DFT results

compound	case	theory	remark	isotropic ¹¹⁹Sn hyperfine coupling constant A_iso [MHz]	anisotropic ¹¹⁹Sn hyperfine coupling constant b (A∥ = a + 2b) [MHz]
rutile tin(IV) oxide	substitutional N impurity at the O site adjacent to a substitutional N impurity at the O site, charge +1, spin 1/2, about C1 symmetry, nucleus: Sn with 5 O at 2.05 to 2.10 Å and 1 N at 2.17 Å, 2.95 Å from the atom with the most spin	r2SCAN on HSE06 geometries	this charge is never the stable one; the isotropic part lacks core polarization	-492	-23.9